compound, symmetry, system, method, remark, result
Sb at the coincidence interface of Mo(110) with bcc Ta(110), -, "most stable site, one solute atom per 0.63 nm², matched at 9:8 surface cells, rotated by 19.5°, Ta strained by 1.1% and 1.1%", DFT (r2SCAN), "an idealized interface, with no sites tried inside the Ta; an atom of the conductor has entered the other material", distance from the Sb solute to the nearest Mo atom 2.68 angstrom; distance from the Sb solute to the nearest Ta atom 2.72 angstrom; Bader charge of the antimony solute -0.90 e; Voronoi volume of the Sb solute 16.6 Å^3
Cu(iPr-amd) adsorbed on Al/Cu-terminated θ-CuAl2(101), -, "iPr-amd: N,N'-diisopropylacetamidinate", detailed balance with unit sticking on rev-vdW-DF2, this method missed its lab check on binding energies, log10(k_des/s⁻¹) at 200 °C -26.4; log10(k_des/s⁻¹) at 300 °C -18.3; log10(k_des/s⁻¹) at 400 °C -12.6
H₃O⁺-assisted hydrolysis of SiH₂(OH)–GeH₃ (a cluster mimicking SiGe) at the Si–Ge bond in water, -, "extra explicit H2O: 3, etchant: 1 mol/L, pathway: direct, no adduct", DLPNO-CCSD(T)/CBS//B3LYP-D4 plus ωB97M-V/SMD solvation, "this method missed its lab check; the change with temperature is unreliable; probably too high, as the hydronium must stay beside the bond; ωB97M-V's barriers for Ge and SiGe are far above those from measured etch rates", "log₁₀(k_TST/s⁻¹) per bond (80 °C, [etchant] = 1 M) -9.5; log₁₀(k_TST/s⁻¹) per bond (160 °C, [etchant] = 1 M) -7.2"
amorphous ternary oxide containing indium and gallium in a mole ratio of 1 to 1, -, "O atom (bonded to 1 In and 2 Ga; 3.19 Å from the defect) at an O vacancy holding two H (charge +2; as one H on metal and a hydroxyl; the missing O was bonded to 2 In and 2 Ga; nearest metals Ga at 2.0 Å, In at 2.3 Å, Ga at 2.3 Å, In at 3.0 Å and In at 3.3 Å)", LAK on r2SCAN geometries, such values missed their lab check; a learned potential made the glass, nuclear quadrupole coupling constant C_Q of ¹⁷O 5.48 MHz
exchange reaction Ga(C₂H₅)₃(g) + SiCl(CH₃)₃(g) → Ga(C₂H₅)₂Cl(g) + Si(CH₂CH₃)(CH₃)₃(g), -, -, CCSD(T)//ωB97X-D3(BJ), not checked against measurements, ΔH_rxn at 298 K -40.9 kJ mol⁻¹
fluorinated α-phase Al₂O₃(0001) with 15.3 F per square nanometre, -, "reaction Al(SCH3)* + 2 F* → Al vacancy + AlF2(SCH3)(g) at a top Al atom (originally bonded to 3 O and 3 F), 1.37 nm² surface cell", ωB97M-V//r2SCAN+rVV10, not checked against measurements, energy required for desorption of the etch product 3.82 eV
RhCl adsorbed on Si-terminated MnP-structured RhSi(011) (b < a < c) precovered with 15.2 Si nm⁻², -, surface cell area 1.58 nm², rev-vdW-DF2, this method missed its lab check on clean surfaces; the surface itself rearranges, "E_f [reference phases: Rh(s), HCl(g), H₂(g)] -1.76 eV"
beta-Ga₂O₃, C2/m, "Liᵢ-Zn_Ga pair, charge +2, spin 1, on the Ga site with 4 O at a mean 1.84 Å, about Cs symmetry, nucleus: Zn with 4 O at 1.80 to 2.08 Å, 1 Ga at 2.50 Å and 1 Li at 2.50 Å, part of the defect, 2.99 Å from the atom with the most spin", r2SCAN on HSE06 geometries, -, zinc-67 nuclear quadrupole coupling constant (NQCC) -47.3 MHz; atomic spin population (Voronoi partitioning) -0.001 electrons
uncovered (0001) face of ruthenium, -, "band of the C-O stretch of CO bonded to W (the lower in wavenumber of 2 such; 2 modes per cell) at the reacting site before the step W(CO)5* → W(CO)4* + CO* (earlier: W(CO)6 dissociates at its bond to CO), cell area 1.0 nm²", DFT (PBEsol), -, average interatomic distance in the bonds that stretch 1.153 angstrom
Q³ α-cristobalite SiO₂(101) surface (4.9 SiOH nm⁻²), -, "band of the torsion of OH bonded to Si (one mode per cell) at the reacting site before the step Hf-O-H* + TiCl4 → Hf-O-TiCl3* + HCl (earlier: HfCl4 binds at O-H and loses Cl as HCl, then H2O replaces the grafted group's Cl with OH, releasing HCl (three times)), cell area 1.6 nm²", rev-vdW-DF2, such values missed their lab check in r2SCAN+rVV10, harmonic vibrational wavenumber ν̃ 799 cm^-1
bare RuO2(110), -, "etch step CCl4(g) → CCl3 (on 1 Ru) + Cl (on 1 Ru), where the CCl3 is held only through its Cl, with no bond from its C to the surface (CCl4 breaking its C-Cl bond), 1.18 nm² cell", rev-vdW-DF2//r2SCAN+rVV10, not checked against measurements; its electronic state is in doubt; r2SCAN+rVV10's magnetism here may be an artefact, "adsorption energy of the reactant in the initial state, negative when bound -1.10 eV"
gaseous Pt(vtms)(CO)2⁻, -, "doublet, anion of: dicarbonyl(vinyltrimethylsilane)platinum", ωB97X-D3(BJ), -, min. Pt-C distance (centre to ligand) 1.906 angstrom; longest Pt(center)–C(ligand) distance 2.134 angstrom; C–Pt–C angle 112 degrees; smallest C-Pt-vtms angle 124 degrees; largest C-Pt-vtms angle 125 degrees
amorphous Ga-Zn oxide (Ga:Zn = 1:5), -, "Zn atom (bonded to 4 O; 2.86 Å from the defect) at interstitial H (charge +1; as a hydroxyl; nearest metals Zn at 2.3 Å, Zn at 2.3 Å, Zn at 2.4 Å, Zn at 2.6 Å and Zn at 2.9 Å)", HSE06 on r2SCAN geometries, such values missed their lab check; a learned potential made the glass, ⁶⁷Zn quadrupolar coupling constant C_Q -15.6 MHz
monoclinic ZrO₂, P2₁/c, "La_Zr-Al_Zr pair, q = -2", DFT (r2SCAN), -, q_Bader(O) for one atom 1.0 Å from the defect center -1.43 e; q_Bader(O) for one atom 2.0 Å from the defect center -1.39 e; q_Bader(O) for one atom 2.3 Å from the defect center -1.40 e; q_Bader(O) for one atom 2.6 Å from the defect center -1.35 e; q_Bader(Zr) for one atom 2.9 Å from the defect center 2.63 e; q_Bader(Zr) for one atom 3.0 Å from the defect center 2.65 e
bare Pd(111), -, "ordered monolayer of the thiol C4H10S (R-SH → RS* + ½ H2, R = butyl), 4.36 molecules per nm², 2 per cell", optB88-vdW on rev-vdW-DF2 geometries, not checked against measurements; r2SCAN+rVV10's magnetism here may be an artefact, "average reaction energy per adsorbate (uncoated surface and gas as reference, negative = favourable) -1.88 eV"
ordered Hf₀.₅Zr₀.₅O₂, P2₁, "Re_Zr defect, ordered alloy", hybrid DFT (HSE06), "spin-orbit coupling matters here, and is left out; less sure for a partly filled d or f shell; the host's gap may be too narrow", ε(0/-1) − E_v 4.42 eV; E_c − ε(0/-1) 1.32 eV